Compound	System	Theory	Remark	ΔE_diss(0 K) [eV]
gas-phase dissociation Hacac → acac + H	parent molecule: acetylacetone (enol), acac: the neutral radical of the acetylacetonato ligand	r2SCAN-D4//ωB97X-D3(BJ)	not checked against measurements	3.97
gas-phase dissociation NEtMe2 → NEtMe + CH3	parent molecule: ethyldimethylamine	PBE0-D3(BJ)//ωB97X-D3(BJ)	not checked against measurements	3.11
gas-phase dissociation Ru(allyl)I → RuI + allyl	-	PBE0-D3(BJ)//ωB97X-D3(BJ)	not checked against measurements	3.13
vapor-phase elimination of atomic F from AsF4 to give AsF3	-	r2SCAN-D4//ωB97X-D3(BJ)	not checked against measurements	1.71
gas-phase dissociation Zn(NHtBu)2 → Zn(NHtBu) + NHtBu	-	r2SCAN-D4//ωB97X-D3(BJ)	not checked against measurements	3.19
vapor-phase elimination of atomic H from SnH2(AsH3) to give SnH(AsH3)	-	r2SCAN-D4//ωB97X-D3(BJ)	not checked against measurements	2.59
the gas-phase dissociation Zn(CF3)2 → Zn(CF3) + CF3	-	r2SCAN-D4//ωB97X-D3(BJ)	not checked against measurements	2.81
the gas-phase dissociation Mg(iPr)Cl → MgCl + iPr	-	B2GP-PLYP-D3(BJ)//ωB97X-D3(BJ)	not checked against measurements	2.11
gas-phase dissociation ZrCl3(OiPr) → ZrCl2(OiPr) + Cl	-	PBE0-D3(BJ)//ωB97X-D3(BJ)	not checked against measurements	4.98
reaction SnS(g) → Sn(g) + S(g)	-	r2SCAN-D4//ωB97X-D3(BJ)	not checked against measurements; an atom's spin-orbit lowering may be too small	4.92
gas-phase dissociation NiCl2(thf) → NiCl(thf) + Cl	thf: tetrahydrofuran	PBE0-D3(BJ)//ωB97X-D3(BJ)	not checked against measurements	3.40
gas-phase dissociation ZnEt2(PMe3) → ZnEt2 + PMe3	-	PBE0-D3(BJ)//ωB97X-D3(BJ)	not checked against measurements	0.41